DFT results

beta-silicon nitride, complex of a hydrogen interstitial defect and boron substituting for silicon, charge 0
functional: DFT (r2SCAN)
Bader charge of Si (mean over 2 atoms 2.8 Å from the defect's centre): 3.09 e
Bader charge of Si (one atom 3.1 Å from the defect's centre): 3.08 e
Bader charge of N (one atom 3.2 Å from the defect's centre): -2.31 e
Bader charge of Si (one atom 3.5 Å from the defect's centre): 3.08 e
Bader charge of Si (one atom 3.6 Å from the defect's centre): 3.08 e
Bader charge of Si (one atom 3.7 Å from the defect's centre): 3.08 e

α-quartz silicon dioxide (P3221), bromine substituting for oxygen, charge +1
functional: DFT (r2SCAN)
Bader charge of Si (one atom 3.3 Å from the defect's centre): 3.23 e
Bader charge of Si (one atom 3.6 Å from the defect's centre): 3.23 e